Compound; Symmetry; Case; Theory; Remark; Result
TaVRh6; P4/mmm; neutral V vacancy, 32-atom cell; GGA-PBEsol; -; average DOS within approximately ±0.4 eV of the Fermi level 0.794 states/eV per atom
Au2In3Sb; P-4m2; Pb substituting for In (site 3 of 3), 8.33% Pb; SCAN+rVV10; -; average DOS within approximately ±0.4 eV of the Fermi level 0.322 states/eV per atom
Y₃Ru₂Al₉; Immm, #71; neutral vacancy on the Ru sublattice, 28 atoms per supercell; GGA-PBEsol; -; average DOS within approximately ±0.4 eV of the Fermi level 0.427 states/eV per atom
Sc6Sn2N; Fm-3m; -; r²SCAN; -; average DOS within approximately ±0.4 eV of the Fermi level 1.034 states/eV per atom
ScZrTi₂P₂; I4mm, #107; neutral vacancy on the Ti sublattice, 30 atoms per supercell; GGA-PBEsol; -; average DOS within approximately ±0.4 eV of the Fermi level 0.746 states/eV per atom
LaRhAl₄Si₂; P4/mmm, #123; neutral C interstitial, 32 atoms per supercell; optB88-vdW; -; average DOS within approximately ±0.4 eV of the Fermi level 0.278 states/eV per atom
CrCo₄Rh₄; Cm, #8; -; r²SCAN; doubtful: the run may have ended in a false, metastable or unconverged electronic or spin state; average DOS within approximately ±0.4 eV of the Fermi level 1.181 states/eV per atom
ordered In₀.₈Ga₀.₂Te₀.₈Se₀.₂; Imm2, #44; -; HSE; -; average DOS within approximately ±0.4 eV of the Fermi level 0.382 states/eV per atom
Hf₃Pd₄; R3̄, #148; neutral antisite Hf on the Pd sublattice (12-fold site), 28 atoms per supercell; SG4; -; average DOS within approximately ±0.4 eV of the Fermi level 0.766 states/eV per atom
BaPt₄In; F4̄3m, #216; Sr substituting for Ba, on 1 of 4 sublattice sites; GGA-PBEsol; -; average DOS within approximately ±0.4 eV of the Fermi level 0.379 states/eV per atom
USbAs; P4/nmm; -; GGA-PBEsol; -; "average DOS within approximately ±0.4 eV of the Fermi level 2.044 states/eV per atom; spin polarisation of the electronic states near the Fermi level 69.47 %; largest local spin magnetic moment μ_spin 1.423 μ_B"
Ta₂PdS₆; C2/m, #12; Fe substituting for Pd, on 1 of 5 sublattice sites; DFT-LDA; -; "average DOS within approximately ±0.4 eV of the Fermi level 0.226 states/eV per atom; spin polarisation of the electronic states near the Fermi level -37.18 %; total spin magnetic moment of the cell 2.201 μ_B; largest local spin magnetic moment μ_spin 2.129 μ_B"
MoNiAs; P6̄2m, #189; -; GGA-PBEsol; -; average DOS within approximately ±0.4 eV of the Fermi level 0.711 states/eV per atom
Pt2In3; P-3m1; -; HSE12; -; average DOS within approximately ±0.4 eV of the Fermi level 0.195 states/eV per atom
Hf₂NiP; P1̄, #2; -; r²SCAN; -; average DOS within approximately ±0.4 eV of the Fermi level 0.571 states/eV per atom
CaZn₁₁; I4₁/amd, #141; Mg substituting for Zn (site 1 of 3), on 1 of 22 sublattice sites; DFT-LDA; -; average DOS within approximately ±0.4 eV of the Fermi level 0.204 states/eV per atom